compound, case, functional, remark, mean nearest-neighbor distance of Cd [Å], displacement of Cd from the lattice site [Å], mean nearest-neighbor distance of the replaced atom in the undoped host [Å]
AlAs (F-43m) with Cd replacing 3.12% of the Al atoms (6.8×10²⁰ cm⁻³), "periodic array of neutral dopants, at the undoped r2SCAN lattice, site symmetry -43m", r2SCAN, not checked against measurements, 2.596, 0.00, 2.459